{"compound": "wurtzite Al0.67Sc0.33N with B on 16.7% of the cation sites", "system": "stress-free, one quasi-random Al24Sc16B8N48 cell", "method": "r²SCAN", "remark": "the same calculation in r2SCAN+rVV10 missed its lab check", "kt² [%]": 15.7}
{"compound": "wurtzite Al0.75Sc0.25N with 2.08% Zn on the cation sublattice and 2.08% O on the anion sublattice", "system": "stress-free, one quasi-random Al35Sc12ZnN47O cell", "method": "LDA", "remark": "the same calculation in r2SCAN+rVV10 missed its lab check", "kt² [%]": 19.3}
{"compound": "w-AlN:Sc with Sc at 50% of cation sites", "system": "(0001) film at -3% biaxial strain, one quasi-random Al24Sc24N48 cell", "method": "r²SCAN", "remark": "the same calculation in r2SCAN+rVV10 missed its lab check", "kt² [%]": 16.4}
{"compound": "w-AlN:La with La at 16.7% of cation sites", "system": "(0001) film at -1% biaxial strain, one quasi-random Al40La8N48 cell", "method": "PBEsol", "remark": "the same calculation in r2SCAN+rVV10 missed its lab check", "kt² [%]": 3.6}
{"compound": "w-AlN:B with B at 12.5% of cation sites", "system": "stress-free, one quasi-random Al42B6N48 cell", "method": "PBEsol", "remark": "the same calculation in r2SCAN+rVV10 missed its lab check", "kt² [%]": 5.6}
{"compound": "wurtzite Al0.83Sc0.17N with In on 4.17% of the cation sites", "system": "stress-free, one quasi-random Al38Sc8In2N48 cell", "method": "PBEsol", "remark": "the same calculation in r2SCAN+rVV10 missed its lab check", "kt² [%]": 11.9}
{"compound": "wurtzite AlN with 2.08% Be on the cation sublattice and 2.08% O on the anion sublattice", "system": "stress-free, one quasi-random Al47BeN47O cell", "method": "r²SCAN", "remark": "the same calculation in r2SCAN+rVV10 missed its lab check", "kt² [%]": 6.6}
{"compound": "w-ZnO:Be with Be at 8.33% of cation sites", "system": "(0001) film at 0% biaxial strain, one quasi-random Zn44Be4O48 cell", "method": "r²SCAN+rVV10", "remark": "not checked against measurements", "kt² [%]": 7.8}
{"compound": "w-ZnO:Cd with Cd at 33.3% of cation sites", "system": "stress-free, one quasi-random Zn32Cd16O48 cell", "method": "HSE06", "remark": "not checked against measurements", "kt² [%]": 9.3}
{"compound": "magnesium- and silicon-codoped wurtzite AlN, with 8.33% and 8.33% of cation sites occupied, respectively", "system": "(0001) film at -3% biaxial strain, one quasi-random Al40Mg4Si4N48 cell", "method": "r²SCAN+rVV10", "remark": "this method missed its lab check", "kt² [%]": 2.7}
{"compound": "w-ZnO:Sr with Sr at 8.33% of cation sites", "system": "stress-free, one quasi-random Zn44Sr4O48 cell", "method": "LDA", "remark": "not checked against measurements", "kt² [%]": 9.0}
{"compound": "wurtzite AlN with B on 16.7% of the cation sites and Lu on 16.7% of the cation sites", "system": "stress-free, one quasi-random Al32B8Lu8N48 cell", "method": "r²SCAN", "remark": "the same calculation in r2SCAN+rVV10 missed its lab check", "kt² [%]": 7.7}
{"compound": "wurtzite AlN doped with Ca on 6.25% of cation sites and charge-compensated by vacancies on 2.08% of the N sites", "system": "stress-free, one quasi-random Al45Ca3N47 cell", "method": "LDA", "remark": "the same calculation in r2SCAN+rVV10 missed its lab check", "kt² [%]": 15.6}
{"compound": "cation-deficient wurtzite Ga0.75Sc0.25N with 2.08% of cation sites vacant to compensate O on 6.25% of anion sites", "system": "stress-free, one quasi-random Ga35Sc12N45O3 cell", "method": "r²SCAN", "remark": "not checked against measurements", "kt² [%]": 6.8}
{"compound": "wurtzite GaN with Zn on 25% of the cation sites and W on 8.33% of the cation sites", "system": "stress-free, one quasi-random Ga32Zn12W4N48 cell", "method": "r²SCAN+rVV10", "remark": "not checked against measurements; the gap is narrow, which makes responses unsure", "kt² [%]": 1.5}
{"compound": "w-Al0.67Sc0.33N:Lu with Lu at 2.08% of cation sites", "system": "stress-free, one quasi-random Al31Sc16LuN48 cell", "method": "HSE06", "remark": "the same calculation in r2SCAN+rVV10 missed its lab check", "kt² [%]": 22.1}
{"compound": "magnesium- and germanium-codoped wurtzite GaN, with 25% and 25% of cation sites occupied, respectively", "system": "stress-free, one quasi-random Ga24Mg12Ge12N48 cell", "method": "r²SCAN+rVV10", "remark": "not checked against measurements", "kt² [%]": 2.9}
{"compound": "calcium- and titanium-codoped wurtzite AlN, with 16.7% and 16.7% of cation sites occupied, respectively", "system": "(0001) film at +2% biaxial strain, one quasi-random Al32Ca8Ti8N48 cell", "method": "PBEsol", "remark": "the same calculation in r2SCAN+rVV10 missed its lab check", "kt² [%]": 16.3}
{"compound": "cation-deficient wurtzite AlN with 2.08% of cation sites vacant to compensate O on 6.25% of anion sites", "system": "(0001) film at -2% biaxial strain, Al47N45O3 cell", "method": "r²SCAN+rVV10", "remark": "this method missed its lab check", "kt² [%]": 3.8}
{"compound": "strontium- and silicon-codoped wurtzite AlN, with 4.17% and 4.17% of cation sites occupied, respectively", "system": "stress-free, one quasi-random Al44Sr2Si2N48 cell", "method": "r²SCAN", "remark": "the same calculation in r2SCAN+rVV10 missed its lab check", "kt² [%]": 6.0}
{"compound": "magnesium- and zirconium-codoped wurtzite Al0.75Sc0.25N, with 2.08% and 2.08% of cation sites occupied, respectively", "system": "stress-free, one quasi-random Al34Sc12ZrMgN48 cell", "method": "HSE06", "remark": "the same calculation in r2SCAN+rVV10 missed its lab check", "kt² [%]": 16.8}
{"compound": "wurtzite GaN doped with Zn on 12.5% of cation sites and charge-compensated by vacancies on 4.17% of the N sites", "system": "stress-free, one quasi-random Ga42Zn6N46 cell", "method": "PBEsol", "remark": "not checked against measurements", "kt² [%]": 1.7}
{"compound": "wurtzite GaN with Ge on 18.8% of the cation sites and compensating vacancies on 6.25% of the cation sites", "system": "stress-free, one quasi-random Ga36Ge9N48 cell", "method": "LDA", "remark": "not checked against measurements", "kt² [%]": 1.9}
{"compound": "strontium- and tin-codoped wurtzite AlN, with 8.33% and 8.33% of cation sites occupied, respectively", "system": "stress-free, one quasi-random Al40Sr4Sn4N48 cell", "method": "r²SCAN+rVV10", "remark": "this method missed its lab check", "kt² [%]": 5.4}
{"compound": "wurtzite GaN with Mg on 16.7% of the cation sites and Zr on 16.7% of the cation sites", "system": "(0001) film at +2% biaxial strain, one quasi-random Ga32Mg8Zr8N48 cell", "method": "LDA", "remark": "not checked against measurements", "kt² [%]": 19.7}
{"compound": "w-AlN:Sc with Sc at 20.8% of cation sites", "system": "stress-free, one quasi-random Al38Sc10N48 cell", "method": "PBEsol", "remark": "the same calculation in r2SCAN+rVV10 missed its lab check", "kt² [%]": 14.9}
{"compound": "zinc- and titanium-codoped wurtzite Al0.75Sc0.25N, with 8.33% and 8.33% of cation sites occupied, respectively", "system": "stress-free, one quasi-random Al28Sc12Ti4Zn4N48 cell", "method": "HSE06", "remark": "the same calculation in r2SCAN+rVV10 missed its lab check", "kt² [%]": 17.6}
{"compound": "w-AlN:Lu with Lu at 33.3% of cation sites", "system": "(0001) film at -2% biaxial strain, one quasi-random Al32Lu16N48 cell", "method": "r²SCAN", "remark": "the same calculation in r2SCAN+rVV10 missed its lab check", "kt² [%]": 8.0}
{"compound": "wurtzite AlN with Mg and Zr substituting for 12.5% and 12.5% of all cations, respectively, and successively filling neighboring (0001) planes", "system": "stress-free, Al36Mg6Zr6N48 cell", "method": "LDA", "remark": "the same calculation in r2SCAN+rVV10 missed its lab check", "kt² [%]": 7.0}
{"compound": "magnesium- and germanium-codoped wurtzite AlN, with 4.17% and 4.17% of cation sites occupied, respectively", "system": "stress-free, one quasi-random Al44Mg2Ge2N48 cell", "method": "HSE06", "remark": "the same calculation in r2SCAN+rVV10 missed its lab check", "kt² [%]": 6.9}
{"compound": "w-AlN:Gd with Gd at 33.3% of cation sites", "system": "(0001) film at 0% biaxial strain, one quasi-random Al32Gd16N48 cell", "method": "r²SCAN", "remark": "the same calculation in r2SCAN+rVV10 missed its lab check", "kt² [%]": 9.5}
{"compound": "w-Ga0.75Sc0.25N:Al with Al at 33.3% of cation sites", "system": "stress-free, one quasi-random Ga20Al16Sc12N48 cell", "method": "HSE06", "remark": "not checked against measurements", "kt² [%]": 10.3}